Computed values

According to rev-vdW-DF2, the iodine adatom on the (111) face of iridium with a pre-existing adlayer of 3.1 2,4-pentanedionate ligands per nm² (1.61 nm² cell, acac: acetylacetonate) (remark: the layer has a lower arrangement that the search missed; the search may have missed a lower arrangement of the layer) has a shortest bond from adsorbate I to surface Ir of 2.73 Å.